At the r²SCAN+rVV10 level, one Ru atom on free-standing monolayer 1H-WS2 with O in place of one S of the upper face (where it lands from below) (remark: this method missed its lab check) shows a height above the sheet's mid-plane of -2.74 Å.

According to r²SCAN+rVV10, one V atom on free-standing monolayer 1H-WSe2 with one W vacancy (at the transition state for passing through) has a height above the sheet's mid-plane of 1.92 Å, a Bader charge of V of 1.18 e, a Hirshfeld moment of V of 2.45 μB, a net spin moment of 1 μB, a shortest V-Se distance of 2.34 Å and a deformation energy of the sheet of 0.97 eV.